First-principles data

r²SCAN+rVV10 gives a 1T-PtTe₂(0001)/fcc Cu(111) junction, fit 2 a W_sep of 1.42 J/m2, a shortest nearest-neighbor distance across the interface of 2.50 Å and a Φ(PtTe₂) − Φ(Cu) of -0.471 eV.
r²SCAN+rVV10 predicts that a tetragonal TiAl(001)/tetragonal Cr₅B₃(001) junction, fit 4 has a W_sep of 6.76 J/m2, a shortest nearest-neighbor distance across the interface of 2.40 Å and a Φ(TiAl) − Φ(Cr₅B₃) of -0.783 eV.
r²SCAN+rVV10 gives a rhombohedral CaCN₂(11-20)/wurtz-stannite Cu₂CdSiS₄(010) junction a W_sep of 0.458 J/m2, a shortest nearest-neighbor distance across the interface of 2.09 Å and an interface dipole of -1.28 eV.
r²SCAN+rVV10 gives a fcc Au(100)/tetragonal SnO(001) junction (remark: this method failed a lab check: work of separation) a W_sep of 1.17 J/m2.
r²SCAN+rVV10 predicts that a fcc Pt(110)/tetragonal Bi₂O₂Se(103) junction (remark: this method failed a lab check: work of separation) has a W_sep of 1.95 J/m2.
r²SCAN+rVV10 predicts that a bcc Na(110)/hexagonal HfB₂(10-11) junction has a W_sep of 1.31 J/m2, a shortest nearest-neighbor distance across the interface of 2.66 Å and a Φ(Na) − Φ(HfB₂) of -1.46 eV.
r²SCAN+rVV10 predicts that a rhombohedral RbPrSe₂(0001)/hexagonal MoSe₂(0001) junction has a W_sep of 0.230 J/m2, a shortest nearest-neighbor distance across the interface of 3.45 Å and an interface dipole of -2.05 eV.
r²SCAN+rVV10 gives Fm-3m NaH(100) on P63/mmc CaIn2P2(0001) a W_sep of 0.746 J/m2, a shortest nearest-neighbor distance across the interface of 1.82 Å and an interface dipole of -2.15 eV.
r²SCAN+rVV10 gives a tetragonal Bi₂O₂Se(103)/tetragonal Ga₂AsP(100) [zincblende (110)] junction a W_sep of 0.816 J/m2, a shortest nearest-neighbor distance across the interface of 1.65 Å and an interface dipole of -0.711 eV.
r²SCAN+rVV10 gives Fm-3m VN(100) on Fm-3m Cu(111), fit 3 a W_sep of 1.70 J/m2, a shortest nearest-neighbor distance across the interface of 2.13 Å and a Φ(VN) − Φ(Cu) of -1.12 eV.
r²SCAN+rVV10 predicts that Fm-3m Pd(110) on P4/mmm MnIr(112) has a W_sep of 5.27 J/m2, a shortest nearest-neighbor distance across the interface of 2.66 Å and a Φ(Pd) − Φ(MnIr) of 0.658 eV.
r²SCAN+rVV10 predicts that a trigonal Co₂AlSi₂(0001)/hexagonal LaZn₅(10-10) junction has a W_sep of 2.59 J/m2, a shortest nearest-neighbor distance across the interface of 2.33 Å and a Φ(Co₂AlSi₂) − Φ(LaZn₅) of 1.03 eV.
r²SCAN+rVV10 predicts that a hexagonal SrAgP(10-12)/trigonal CaMg₂N₂(10-11) junction has a W_sep of 0.876 J/m2, a shortest nearest-neighbor distance across the interface of 2.34 Å and an interface dipole of 0.714 eV.
r²SCAN+rVV10 gives a cubic BeS(110)/monoclinic ZnV₂O₆(201) junction a W_sep of 0.922 J/m2, a shortest nearest-neighbor distance across the interface of 1.56 Å and an interface dipole of -0.897 eV.
r²SCAN+rVV10 predicts that a tetragonal Zr₉S₂(001)/orthorhombic NbB(010) junction has a W_sep of 4.39 J/m2, a shortest nearest-neighbor distance across the interface of 2.63 Å and a Φ(Zr₉S₂) − Φ(NbB) of -0.430 eV.
r²SCAN+rVV10 gives a monoclinic YNbO₄(010)/cubic Si(110) junction, fit 2 a W_sep of 1.13 J/m2, a shortest nearest-neighbor distance across the interface of 1.72 Å and an interface dipole of -1.18 eV.
r²SCAN+rVV10 predicts that an orthorhombic Ti₉Se₂(010)/bcc W(110) junction has a W_sep of 3.40 J/m2, a shortest nearest-neighbor distance across the interface of 2.51 Å and a Φ(Ti₉Se₂) − Φ(W) of -0.956 eV.
r²SCAN+rVV10 predicts that a cubic Mg₂Ge(110)/chalcopyrite ZnSnSb₂(110) junction has a W_sep of 1.41 J/m2, a shortest nearest-neighbor distance across the interface of 2.52 Å and an interface dipole of -0.594 eV.
r²SCAN+rVV10 predicts that a hcp Lu(0001)/rhombohedral KNdTe₂(0001) junction (remark: this method failed a lab check: work of separation) has a W_sep of 0.230 J/m2.
r²SCAN+rVV10 predicts that an α-Ga(001)/α-V₃S(110) junction has a W_sep of 2.28 J/m2, a shortest nearest-neighbor distance across the interface of 2.50 Å and a Φ(Ga) − Φ(V₃S) of 0.747 eV.
r²SCAN+rVV10 predicts that a fluorite CaF₂(111)/hexagonal LaBr₃(10-10) junction has a W_sep of 0.135 J/m2, a shortest nearest-neighbor distance across the interface of 2.92 Å and an interface dipole of 0.0968 eV.
r²SCAN+rVV10 gives a cubic BaZrO₃(100)/cubic AgBr(100) junction a W_sep of 0.927 J/m2, a shortest nearest-neighbor distance across the interface of 2.83 Å and an interface dipole of -1.44 eV.
r²SCAN+rVV10 predicts that a cubic LaTe(100)/chalcopyrite CuBS₂(110) junction (remark: this method failed a lab check: work of separation) has a W_sep of 0.797 J/m2.
r²SCAN+rVV10 gives a fcc Pd(100)/hexagonal Hf₅Al₃N(10-10) junction a W_sep of 5.34 J/m2, a shortest nearest-neighbor distance across the interface of 2.38 Å and a Φ(Pd) − Φ(Hf₅Al₃N) of 0.454 eV.